{"compound": "cubic tungsten (W)", "space_group": "Im-3m, #229", "system": "Ag_W center", "method": "RPBE + defect scattering theory", "remark": "spin-orbit coupling would change it", "residual resistivity in the dilute limit [μΩ cm per at.%]": 8.47}